Simulation summary

| formula | symmetry | system | method | Pb p-orbital character of the VBM in the freestanding monolayer [%] | Cu s-orbital character of the CBM in the freestanding monolayer [%] | Cu d-projected weight of the lowest unoccupied states in a free-standing layer [%] | I s-orbital character of the CBM in the freestanding monolayer [%] | I p-projected share of the lowest unoccupied states of the isolated monolayer [%] | Pb s-orbital character of the CBM in the freestanding monolayer [%] |
|---|---|---|---|---|---|---|---|---|---|
| PbCuI₃ | P3m1 | orbitals: Cu I Pb | r2SCAN+rVV10 | 0.0 | 1 | 0.0 | 12 | 8 | 0.0 |